Simulation summary

When hexagonal RuWP2 (space group P63/mmc) is calculated with LDA, the ΔE_f is -0.5 eV per atom.

When trigonal Li3LuAs2 (space group P-3m1) is calculated with PBEsol, the ΔE_f is -1.0 eV per atom.

We ran HSE06 on trigonal Ba2BO3Cl (space group P-3m1) and found that its ΔE_f is -2.9 eV per atom.

When CaCu2O3 (space group Pmmn) is calculated with WC (remark: doubtful: it includes the strain energy of another functional's geometry), the ΔE_f is -1.4 eV per atom.

We ran rSCAN on tetragonal CaCo2SiP (space group I4mm) and found that its ΔE_f is -0.7 eV per atom.

We ran HSE06 on tetragonal AgIn2 (space group P4/nmm) (remark: doubtful: it includes the strain energy of another functional's geometry) and found that its ΔE_f is 0.0 eV per atom.

We ran PET-OMAD-S (machine-learned potential) on Li2GeSe2Te (space group Imm2) and found that its ΔE_f is -0.7 eV per atom.

We ran rMS-RPBEl on monoclinic HfTiMo2N4 (space group P2/m) (remark: doubtful: it includes the strain energy of another functional's geometry) and found that its ΔE_f is -0.8 eV per atom.

We ran WC on CsCdCuSe2 (space group Cmme) (remark: doubtful: it includes the strain energy of another functional's geometry) and found that its ΔE_f is -0.6 eV per atom.

When tetragonal MgTaIr2 (space group P4/mmm) is calculated with mBEEF, the ΔE_f is -0.6 eV per atom.

We ran optB86b-vdW on trigonal Ta2TiSi3C6 (space group P3m1) and found that its ΔE_f is 0.0 eV per atom.

When InGa4As5 (space group R3m) is calculated with rev-vdW-DF2 (remark: doubtful: it includes the strain energy of another functional's geometry), the ΔE_f is -0.2 eV per atom.

We ran PBEsol on Ta3RuN4 (space group P-6m2) and found that its ΔE_f is -0.8 eV per atom.

When hexagonal SrPt3Si2 (space group P6/mmm) is calculated with TM, the ΔE_f is -0.8 eV per atom.

When triclinic Rb2InBiBr5Cl (space group P1) is calculated with r²SCAN, the ΔE_f is -1.4 eV per atom.

We ran PBEsol on tetragonal CaHN (space group I4mm) and found that its ΔE_f is -0.8 eV per atom.

When HfTaAg (space group P4/nmm) is calculated with HSE06, the ΔE_f is 0.0 eV per atom.

We ran LDA on BiNbO4 (space group P-1) (remark: doubtful: it includes the strain energy of another functional's geometry) and found that its ΔE_f is -2.4 eV per atom.

When hexagonal NbIrLi (space group P-62m) is calculated with PET-OMat-S (machine-learned potential), the ΔE_f is -0.2 eV per atom.

We ran TM on monoclinic AgBTe2 (space group C2/m) (remark: doubtful: it includes the strain energy of another functional's geometry) and found that its ΔE_f is 0.1 eV per atom.

We ran HSE06 on hexagonal Zr4InC2S (space group P-6m2) (remark: doubtful: it includes the strain energy of another functional's geometry) and found that its ΔE_f is -1.2 eV per atom.

We ran HSE06 on cubic Nb3Au (space group Pm-3n) and found that its ΔE_f is -0.1 eV per atom.

We ran BEEF-vdW on T′-phase La2CuO4 and found that its ΔE_f is -2.7 eV per atom.

We ran PET-OMat-S (machine-learned potential) on trigonal BaLaSn2Ge2 (space group P-3m1) and found that its ΔE_f is -0.6 eV per atom.

We ran HSE06 on Sn7Ge (space group I-42m) and found that its ΔE_f is 0.2 eV per atom.

We ran RPA@r2SCAN on PdO2 (space group P-3m1) and found that its ΔE_f is -0.4 eV per atom.

We ran r²SCAN on cubic MgSc2O4 (space group Fd-3m) and found that its ΔE_f is -3.6 eV per atom.

When Mo2GaC MAX phase is calculated with LDA (remark: doubtful: it includes the strain energy of another functional's geometry), the ΔE_f is -0.2 eV per atom.

We ran AM05 on MgHfRuPt (space group F-43m) and found that its ΔE_f is -0.7 eV per atom.

When triclinic IBrCl2 (space group P-1) is calculated with r2SCAN+D4, the ΔE_f is -0.4 eV per atom.

When ScZrBi (space group I4/mmm) is calculated with WC, the ΔE_f is -0.5 eV per atom.

We ran rev-vdW-DF2 on orthorhombic CsAlSe2 (space group Ama2) and found that its ΔE_f is -1.2 eV per atom.